Calculations on the O<sub>P</sub> defect in 3C-GaP (charge state +1) with GGA-PBEsol (remark: rough, as an atom is too loosely held to be harmonic) yield an O–Ga bond-stretching stiffness for each of the 3 Ga atoms closest to O of 3.6 eV/Å² and a k<sub>stretch</sub>(O–Ga) for the 4th nearest Ga of -1.2 eV/Å².
With rev-vdW-DF2, we obtain for the reaction SiH2Cl* → SiHCl* + H* on Si-terminated NiSi2(111) (remark: not checked against measurements) a reaction energy with each species adsorbed separately of 0.07 eV.
Calculations on the Sb<sub>Al</sub> defect in Al<sub>7</sub>BN<sub>8</sub> (Cm) (chemically ordered alloy, 4b site, 4 N neighbors, mean bond length 1.90 Å) with r2SCAN with HSE06 band edges (remark: the host's gap may be too narrow) yield a (0/2-) level relative to the valence band maximum of 4.52 eV and a (0/2-) level's depth below the conduction band minimum of 0.56 eV.
With ωB97M-V/C-PCM//B3LYP-D4, we obtain for H<sub>3</sub>PO<sub>4</sub>-induced splitting of Si(OSiH<sub>3</sub>)<sub>2</sub>Cl-OSiH<sub>3</sub> (SiO<sub>2</sub> model cluster) at its Si–O bond under aqueous conditions (1 M etchant, 3 more waters treated explicitly, associative channel) (remark: this method missed its lab check) a G(reactant complex) − G(separated reactants) at 25 °C of 36.9 kJ mol⁻¹, an activation free energy from the separated reactants to the first transition state (Si–O bond formation) at 25 °C of 53.3 kJ mol⁻¹, a Gibbs energy of the addition intermediate at 25 °C measured from the isolated reactants of 52.5 kJ mol⁻¹, a Gibbs energy of the Si–O cleavage/H-transfer transition state TS2 at 25 °C relative to the reactants at infinite separation of 83.4 kJ mol⁻¹ and a Gibbs free energy of the product complex relative to the separated reactants at 25 °C of 53.1 kJ mol⁻¹.